{"formula": "Ru2CoCuAl2", "sg": "P4/mmm", "case": "(101) surface, 8.3 Å film", "xc": "HSE06", "workfunction [eV]": 4.2}
{"formula": "monoclinic Hg₂SO₄", "sg": "P2/c", "xc": "LDA", "theoretical largest spacing between adjacent energy levels near the Fermi level [eV]": 1.745, "theoretical HOMO-LUMO energy gap ΔEHL [eV]": 1.745}
{"formula": "orthorhombic MoNi₂", "sg": "Cmcm", "xc": "PBEsol", "volume [Å3/atom]": 12}
{"formula": "Ta₂Co₃Sn", "case": "(10-10) film, ~13 Å thick, indexed on the ordered crystal's axes, outermost Co replaced by Ir", "xc": "r2SCAN", "mean density of states in a window of roughly ±0.2 eV centred on EF [states/eV per atom]": 1.088}